Calculated properties

compound; space group; system; theory; ¹⁷O hyperfine coupling (Axx + Ayy + Azz)/3 [MHz]; axial component of the ¹⁷O hyperfine tensor, (A∥ − A_iso)/2 [MHz]; Voronoi spin population of the atom [electrons]
InGaZnO4; P2/m; Ga on Zn's site next to N on O's site, Ga and Zn ordered in rows, charge +1, spin 1/2, on the O site with 2 Ga and 2 Zn at a mean 2.03 Å, about Cs symmetry, nucleus: O with 2 Ga at 1.89 to 2.17 Å and 2 Zn at 1.96 to 1.99 Å, 2.79 Å from the atom with the most spin, mean of 2 alike; PBEsol on HSE06 geometries; -8.43; -6.72; 0.039